First-principles data

InZrS2 (P-3m1)
functional: r2SCAN meta-GGA
density of states at the Fermi energy: 0.42 per eV per atom